At the DFT (r2SCAN) level, CaSc5S6 (space group C2/m) shows a mean Bader charge (Ca) of 1.39 e, a mean Bader charge (Sc) of 1.64 e and a mean Bader charge (S) of -1.60 e.

According to DFT (r2SCAN), ordered Ta$_{0.5}$Nb$_{2.5}$W$_{2}$ (space group P4/mmm) has a mean Bader charge (Ta) of -0.05 e, a mean Bader charge (Nb) of 0.57 e and a mean Bader charge (W) of -0.70 e.

At the DFT (r2SCAN) level, Ag$_{5}$Au$_{4}$Mg (space group P$\bar{1}$) shows a mean Bader charge (Mg) of 1.62 e, a mean Bader charge (Ag) of 0.06 e and a mean Bader charge (Au) of -0.47 e.

According to DFT (r2SCAN), O$_{4}$SrW (space group Cmc2$_{1}$) has a mean Bader charge (Sr) of 1.68 e, a mean Bader charge (W) of 3.14 e and a mean Bader charge (O) of -1.20 e.

At the DFT (r2SCAN) level, Ag3Bi4O12 (space group Im-3) shows a mean Bader charge (Ag) of 1.15 e, a mean Bader charge (Bi) of 2.26 e and a mean Bader charge (O) of -1.04 e.

At the DFT (r2SCAN) level, Ag$_{4}$BiIn (space group F$\bar{4}$3m) shows a mean Bader charge (Ag) of -0.12 e, a mean Bader charge (In) of 0.36 e and a mean Bader charge (Bi) of 0.13 e.

At the DFT (r2SCAN) level, GaLaMg (space group P$\bar{6}$2m) shows a mean Bader charge (La) of 1.24 e, a mean Bader charge (Mg) of 1.25 e and a mean Bader charge (Ga) of -2.49 e.

According to DFT (r2SCAN), O$_{12}$Sc$_{6}$W (space group R$\bar{3}$) has a mean Bader charge (Sc) of 2.12 e, a mean Bader charge (W) of 3.19 e and a mean Bader charge (O) of -1.32 e.

At the DFT (r2SCAN) level, Ni$_{2}$PtSc$_{5}$ (space group I4/mcm) shows a mean Bader charge (Sc) of 1.42 e, a mean Bader charge (Ni) of -1.93 e and a mean Bader charge (Pt) of -3.25 e.

At the DFT (r2SCAN) level, AuMnPd$_{14}$ (space group P4/mmm) shows a mean Bader charge (Mn) of 0.98 e, a mean Bader charge (Pd) of -0.06 e and a mean Bader charge (Au) of -0.16 e.

According to r²SCAN+rVV10, Cs3LaCl6 (space group C2/c) has a mean Bader charge (Cs) of 0.87 e, a mean Bader charge (La) of 2.10 e and a mean Bader charge (Cl) of -0.79 e.

At the DFT (r2SCAN) level, Mg2Ni3P (space group P63/mmc) shows a mean Bader charge (Mg) of 1.60 e, a mean Bader charge (Ni) of -0.75 e and a mean Bader charge (P) of -0.95 e.

According to DFT (r2SCAN), SrHfSi2O7 (space group P21/c) has a mean Bader charge (Sr) of 1.69 e, a mean Bader charge (Hf) of 2.81 e, a mean Bader charge (Si) of 3.32 e and a mean Bader charge (O) of -1.59 e.

According to DFT (r2SCAN), Hf$_{5}$Ti (space group Imm2) has a mean Bader charge (Hf) of -0.05 e and a mean Bader charge (Ti) of 0.26 e.

At the r²SCAN+U level, Co$_{3}$MnO$_{8}$ (space group P6$_{3}$mc) shows a mean Bader charge (Co) of 1.68 e, a mean Bader charge (Mn) of 2.02 e and a mean Bader charge (O) of -0.88 e.

According to DFT (r2SCAN), Ge$_{2}$LaPt$_{3}$ (space group P6$_{3}$/mmc) has a mean Bader charge (La) of 1.66 e, a mean Bader charge (Pt) of -0.71 e and a mean Bader charge (Ge) of 0.24 e.

At the r²SCAN+U level, CrGaMgO$_{4}$ (space group P4$_{1}$22) shows a mean Bader charge (Mg) of 1.75 e, a mean Bader charge (Ga) of 1.94 e, a mean Bader charge (Cr) of 1.86 e and a mean Bader charge (O) of -1.39 e.

At the r²SCAN+rVV10 level, C$_{16}$H$_{14}$CuI$_{2}$N$_{2}$O$_{5}$ (space group P$\bar{1}$) shows a mean Bader charge (N) of -1.32 e, a mean Bader charge (H) of 0.18 e, a mean Bader charge (Cu) of 1.21 e, a mean Bader charge (C) of 0.32 e, a mean Bader charge (O) of -1.25 e and a mean Bader charge (I) of 0.04 e.

At the DFT (r2SCAN) level, half-Heusler BiCuMg (space group F$\bar{4}$3m) shows a mean Bader charge (Mg) of 1.58 e, a mean Bader charge (Cu) of -0.73 e and a mean Bader charge (Bi) of -0.85 e.

At the DFT (r2SCAN) level, Al$_{8}$Cu$_{4}$Y (space group I4/mmm) shows a mean Bader charge (Y) of 1.48 e, a mean Bader charge (Cu) of -1.50 e and a mean Bader charge (Al) of 0.57 e.

According to DFT (r2SCAN), CrPt$_{6}$W (space group P4/mmm) has a mean Bader charge (W) of 1.44 e, a mean Bader charge (Cr) of 1.10 e and a mean Bader charge (Pt) of -0.42 e.

At the DFT (r2SCAN) level, AlN$_{3}$Sr$_{3}$ (space group P6$_{3}$/m) shows a mean Bader charge (Sr) of 1.43 e, a mean Bader charge (Al) of 2.23 e and a mean Bader charge (N) of -2.18 e.

According to r²SCAN+rVV10, C$_{22}$H$_{30}$N$_{12}$NiO$_{8}$ (space group P$\bar{1}$) has a mean Bader charge (Ni) of 1.30 e, a mean Bader charge (C) of 0.58 e, a mean Bader charge (O) of -1.24 e, a mean Bader charge (N) of -0.92 e and a mean Bader charge (H) of 0.23 e.

According to r²SCAN+rVV10, Ac$_{3}$Cs$_{4}$NdS$_{8}$ (space group R$\bar{3}$m) has a mean Bader charge (Cs) of 0.79 e, a mean Bader charge (Nd) of 1.98 e, a mean Bader charge (Ac) of 2.06 e and a mean Bader charge (S) of -1.42 e.

According to r²SCAN+U+rVV10, Co2CsAsBr8 (space group R-3) has a mean Bader charge (Cs) of 0.86 e, a mean Bader charge (Co) of 1.08 e, a mean Bader charge (As) of 1.07 e and a mean Bader charge (Br) of -0.51 e.

According to DFT (r2SCAN), Y17Al12 (space group I-43m) has a mean Bader charge (Y) of 1.02 e and a mean Bader charge (Al) of -1.38 e.

According to r²SCAN+rVV10, Sr5PbTe6 (space group C2/m) has a mean Bader charge (Sr) of 1.48 e, a mean Bader charge (Pb) of 0.84 e and a mean Bader charge (Te) of -1.37 e.

According to r²SCAN+rVV10, C$_{18}$H$_{17}$BrO$_{4}$ (space group P$\bar{1}$) has a mean Bader charge (C) of 0.20 e, a mean Bader charge (H) of 0.07 e, a mean Bader charge (O) of -1.17 e and a mean Bader charge (Br) of -0.10 e.

According to r²SCAN+U, Ca$_{2}$Co$_{3}$Fe$_{5}$O$_{24}$Sr$_{6}$ (space group P2) has a mean Bader charge (Sr) of 1.63 e, a mean Bader charge (Ca) of 1.64 e, a mean Bader charge (Co) of 1.75 e, a mean Bader charge (Fe) of 1.96 e and a mean Bader charge (O) of -1.17 e.

According to r²SCAN+U, CeCr$_{2}$O$_{8}$Tl (space group C2/m) has a mean Bader charge (Tl) of 0.91 e, a mean Bader charge (Ce) of 2.27 e, a mean Bader charge (Cr) of 2.20 e and a mean Bader charge (O) of -0.95 e.

According to r²SCAN+rVV10, C$_{18}$H$_{13}$NO (space group C2/c) has a mean Bader charge (C) of 0.10 e, a mean Bader charge (H) of 0.06 e, a mean Bader charge (O) of -1.19 e and a mean Bader charge (N) of -1.34 e.

At the DFT (r2SCAN) level, Ir$_{3}$Mo$_{4}$Rh$_{2}$ (space group C2/m) shows a mean Bader charge (Mo) of 0.83 e, a mean Bader charge (Rh) of -0.47 e and a mean Bader charge (Ir) of -0.80 e.